Computed values

β-silicon nitride, interstitial gold (Au(i)), charge -2, spin 1/2, about Cs symmetry, nucleus: N with 4 Si at 1.76 to 2.05 Å, 1.88 Å from the atom with the most spin
functional: PBEsol on HSE06 geometries
remark: this charge is never the stable one
isotropic hyperfine parameter A_iso of ¹⁴N: 30.1 MHz
dipolar hyperfine coupling T of ¹⁴N (A∥ = A_iso + 2T): 6.53 MHz
¹⁴N nuclear quadrupole coupling constant: -0.80 MHz
local spin population from Voronoi analysis: 0.127 electrons

InCl3 adsorbed on Ru(0001) precovered with 1 ML H in fcc hollows, undissociated, 0.99 molecules/nm²
functional: r2SCAN+rVV10
remark: not checked against measurements; counts from the monomer, though the vapour can be largely dimers
adsorption energy E_ads (negative = exothermic): -1.06 eV

the gas-phase dissociation SbH(NHMe)2⁻ → SbH(NHMe)⁻ + NHMe
functional: ωB97M-V//ωB97X-D3(BJ)
remark: not checked against measurements; the ion is at best metastable
0 K dissociation energy: 1.05 eV

F-adsorbed Ge(100) (θ = 3.1 F/nm², clean starting surface: p(2×2), buckled dimers), in-plane supercell area: 1.28 nm2
functional: r2SCAN+rVV10
N_broken (back bonds, per cell): 0.0

(111)-oriented bixbyite In2O3 hydroxylated to 3.4 bridging OH per nm² and then covered with 0.6 adsorbed HF per nm², removal of one surface atom as H2O(g), in-plane supercell area: 1.78 nm2
functional: r2SCAN+rVV10
remark: not checked against measurements; an upper bound
lowest removal energy found among the sites, with any ligands supplied by the surface: 1.54 eV

Ta2Si in I4/mcm, Ta-Si divacancy
functional: DFT (r2SCAN)
remark: not checked against measurements
complex binding energy (positive = bound) for Si vacancy and Ta vacancy: 0.19 eV

molybdenum in Im-3m, substitutional boron (B(Mo))
functional: RPBE
remark: not checked against measurements
ΔEf relative to the most stable B site: 0.44 eV

non-crystalline In–Ga–Zn oxide with [In]:[Ga]:[Zn] = 1:1:4, O atom (bonded to 2 Ga and 2 Zn; to 2 Ga and 1 Zn without the defect; 3.41 Å from the defect) at an O vacancy holding two H (charge 0; as two H on metals; the missing O was bonded to 2 Ga and 1 Zn; nearest metals Zn at 1.9 Å, Ga at 1.9 Å, Ga at 2.1 Å, Ga at 3.0 Å and Ga at 3.1 Å)
functional: DFT (r2SCAN)
remark: not checked against measurements; a learned potential made the glass; includes a lasting rearrangement of the glass; with the core hole its sign may differ
O 1s binding energy shift in the initial-state approximation, relative to the O mean in the pristine film: -0.04 eV
O 1s binding energy shift without final-state effects, relative to the same atom in the absence of the defect: -0.32 eV

Ca single atom + V_S(top) + V_S(bottom), same column, in free-standing 1H-WS2 monolayer
functional: RPBE on r2SCAN+rVV10 geometries
remark: the same calculation in r2SCAN+rVV10 missed its lab check
E_ads at the most favorable site, referenced to the isolated atom, positive for binding: 2.37 eV
transition-state energy relative to the isolated atom, for passage through the sheet: 5.20 eV
most favourable site energy, adatom on the perfect sheet taken as zero: -2.12 eV
transition-state energy for passing through the sheet, relative to an adatom on the pristine sheet: 5.45 eV

α-Al2O3 in R-3c, N on O's site next to a vacancy of O, charge 0, spin 1/2, about C1 symmetry
functional: PBEsol on HSE06 geometries
total spin-up minus spin-down population of the Al atoms: 0.65 electrons
total spin-up minus spin-down population of the N atoms: 0.07 electrons
total spin-up minus spin-down population of the O atoms: 0.28 electrons

Nb5Ge3B in P63/mcm, r2SCAN structure
functional: r2SCAN + spin-orbit coupling
specific Sharvin conductance, (0001) plane: 0.512 ×10¹⁵ S/m²
specific Sharvin conductance, (10-10) plane: 0.418 ×10¹⁵ S/m²
specific Sharvin conductance, (11-20) plane: 0.420 ×10¹⁵ S/m²
specific Sharvin conductance, (10-11) plane: 0.468 ×10¹⁵ S/m²

S substituting for Co at the coincidence interface of B20 CoSi(001) with two sheets of graphene, one solute atom per 0.77 nm², matched at 4:15 surface cells, rotated by 15°, graphene strained by 0.8% and -3%
functional: rev-vdW-DF2
remark: the same calculation in r2SCAN missed its lab check; an idealized interface, with no sites tried inside the graphene; the interface was relaxed in a higher electronic state; a lower, rearranged form isn't counted
Rice-Wang strengthening energy per solute atom (positive = strengthening, negative = embrittling), solute remaining on the CoSi surface: -0.62 eV

low quartz (silica), boron–carbon defect pair (B(Si)–C(O)), charge 0, spin 1/2, about C1 symmetry, nucleus: O with 1 B at 1.35 Å and 1 Si at 1.61 Å, 2.46 Å from the atom with the most spin
functional: hybrid DFT (HSE06)
¹⁷O HFC principal value Aii (lowest in magnitude): -19.2 MHz
oxygen-17 hyperfine interaction tensor eigenvalue with the middle absolute value: -19.9 MHz
¹⁷O principal hyperfine coupling constant (largest in magnitude): -26.2 MHz
core-polarization contribution to the ¹⁷O isotropic hyperfine coupling constant: 1.31 MHz

AlH2(CH3) adsorbed on Al/Co-terminated CoAl(110)
functional: r2SCAN+rVV10//rev-vdW-DF2
remark: the same calculation in rev-vdW-DF2 missed its lab check on binding energies; the slab's lower magnetic state isn't used
adsorption free energy in the harmonic approximation at 200 °C and 10 Pa: -3.01 eV
adsorption free energy in the harmonic approximation at 300 °C and 10 Pa: -2.77 eV
adsorption free energy in the harmonic approximation at 400 °C and 10 Pa: -2.54 eV

FSG (SiOF) with 7 at.% F (modeled as Si36F8O68), reaction Si-F + H2 → Si-H + HF of one molecule with one Si-F bond, one representative 1.59 Å bond, attacked Si coordinated by 1 F and 3 O, leaving F by 1 Si
functional: PBE0-D3(BJ) on r2SCAN+rVV10 geometries
remark: barely checked against measurements; the glass is a bond-switching model; probably about 0.2 eV too low, to judge by coupled cluster on molecules
relative TS energy ΔETS (w.r.t. the gas-phase reactant and guest-free glass): 2.58 eV
activation energy relative to the molecule's lowest-energy state next to the bond: 2.69 eV

gas-phase dissociative electron attachment e⁻ + SnF4(NCMe) → SnF4⁻ + MeCN, NCMe: acetonitrile
functional: r2SCAN-D4//ωB97X-D3(BJ)
remark: not checked against measurements
Eth (thermochemical, 0 K): -1.74 eV